Computed values

* alpha-alumina (space group R-3c), N interstitial (N_{i}), charge +2, spin 1/2, about C1 symmetry, nucleus: Al with 6 O at 1.79 to 2.13 Å, 2.91 Å from the atom with the most spin: HSE06 hybrid DFT (remark: a lower, rearranged state exists) ²⁷Al C_Q 7.55 MHz, nuclear quadrupole coupling asymmetry η 0.50, site spin magnetisation (Voronoi-cell integration) 0.006 electrons, PAW-sphere s spin population of the atom 0.002 electrons, p-orbital spin population in the atom's PAW sphere 0.002 electrons, d-projected spin magnetization within the atom's PAW sphere 0.001 electrons